First-principles data

According to optB88-vdW//r2SCAN+rVV10, the reaction [C4H9S]* + MoO2Cl2 → Cl* + [C4H9S]MoO2Cl at a full inhibitor layer of butanethiol (bound by BuSH → C4H9S* + ½ H2; 5.6 per nm²) on bare Cu(110) (1.08 nm² cell) (remark: not checked against measurements; a lower path may exist; the top may be a constrained point on the way into the layer) has an energy of the transition state with respect to the separated reactants of 2.18 eV. According to rev-vdW-DF2//r2SCAN+rVV10, the reaction [C6H5N]H* + HfCp(OMe)3 → [C6H5N]Hf(C5H5)(OMe)2* + MeOH (HfCp(OMe)3 = (cyclopentadienyl)trimethoxohafnium) at a full inhibitor layer of aniline (bound by aniline → C6H6N* + ½ H2; 2.7 per nm²) on clean tungsten (110) surface (1.48 nm² cell) (remark: not checked against measurements) has an energy of the transition state with respect to the separated reactants of 0.33 eV, a barrier height measured from the adsorbed state of 1.08 eV, an energy of the adsorbed products relative to the separated reactants of 0.13 eV and a net reaction energy with reactants and products at infinite separation of 0.49 eV. According to optB88-vdW//r2SCAN+rVV10, the reaction [C8H17S]* + HfCp(NMe2)3 → NMe2* + [C8H17S]Hf(C5H5)(NMe2)2 (HfCp(NMe2)3 = (cyclopentadienyl)tris(dimethylamido)hafnium) at a full inhibitor layer of 1-octanethiol (bound by OctSH + OH* → C8H17S* + H2O; 4.2 per nm²), less one molecule per cell, on a-HfO2 slab with 6.7 surface OH per nm² (1.19 nm² cell) (remark: not checked against measurements; from a constrained structure, not a true saddle; one patch of a glass that a learned potential made) has an energy of the transition state with respect to the separated reactants of 0.07 eV and a barrier height measured from the adsorbed state of 1.28 eV. At the rev-vdW-DF2//r2SCAN+rVV10 level, the reaction Ru(tmm)(CO)3 → C7H5O3Ru* + H* (by C-H scission; Ru(tmm)(CO)3 = tricarbonyl(trimethylenemethane)ruthenium) at a full inhibitor layer of 1-hexene (bound by BuCHCH2 → C6H11* + ½ H2; 4.4 per nm²) on bare Ru(0001) (1.57 nm² cell) (remark: not checked against measurements; an unconfirmed saddle; the inhibitors move aside, over an unknown barrier) shows an energy of the transition state with respect to the separated reactants of 1.85 eV, a barrier height measured from the adsorbed state of 2.28 eV and a shift of the transition-state energy by the inhibitor, inhibited less uninhibited surface, each at its best site of 4.88 eV. At the rev-vdW-DF2//r2SCAN+rVV10 level, the reaction Si2Cl6 → Si(SiCl3)Cl2* + Cl* at a full inhibitor layer of aniline (bound by aniline → C6H6N* + ½ H2; 4.5 per nm²), less one molecule per cell, on bare TiN(100) (1.78 nm² cell) (remark: not checked against measurements; from a constrained structure, not a true saddle; the top may be a constrained point on the way into the layer) shows an energy of the transition state with respect to the separated reactants of 0.23 eV and a shift of the transition-state energy by the inhibitor, inhibited less uninhibited surface, each at its best site of 2.84 eV. At the HSE06-D3(BJ)//r2SCAN+rVV10 level, the reaction Ru(tmm)(CO)3 → Ru(tmm)(CO)2* + CO (Ru(tmm)(CO)3 = tricarbonyl(trimethylenemethane)ruthenium) at a full inhibitor layer of (dimethylamino)trimethylsilane (bound by SiMe3(NMe2) + H* → SiC3H9* + C2H7N; 2.5 per nm²), less one molecule per cell, on SiO2(101) (α-cristobalite, 4.9 single SiOH/nm²) (1.63 nm² cell) (remark: not checked against measurements) shows an energy of the transition state with respect to the separated reactants of 1.16 eV, a barrier height measured from the adsorbed state of 1.93 eV, a shift of the transition-state energy by the inhibitor, inhibited less uninhibited surface, each at its best site of 0.08 eV, an energy of the adsorbed products relative to the separated reactants of 0.71 eV and a net reaction energy with reactants and products at infinite separation of 0.98 eV.